DFT results

At the transition-state theory on HSE06-D3(BJ)//r²SCAN+rVV10 level, the reaction O-H* + Si(NCO)4 → O-Si(NCO)3* + HNCO on a-SiO2 (4.1 OH/nm²) (at a gas pressure of 10 Pa, in a 1.45 nm² simulation cell) (remark: r2SCAN+rVV10 missed its lab check on sticking probabilities; one patch of a glass that a learned potential made; the adsorbed and transition states count from slightly different forms of the surface; the slab has a lower form) shows a log10 of the net rate per site in s⁻¹ at 150 °C, for this reaction in the absence of competing ones of -5.8, a log10 of the net rate per site in s⁻¹ at 250 °C, for this reaction in the absence of competing ones of -5.4, a log10 of the net rate per site in s⁻¹ at 350 °C, for this reaction in the absence of competing ones of -5.1 and a log10 of the net rate per site in s⁻¹ at 450 °C, for this reaction in the absence of competing ones of -4.9.